First-principles data

With Tersoff (force field), we obtain for zinc-blende GaN (F-43m) (+3% uniaxial strain along [111], other dimensions held) an energy difference ΔE with respect to the unstrained lattice of 11.72 meV atom⁻¹ and a tension-positive uniaxial stress of 10.80 GPa.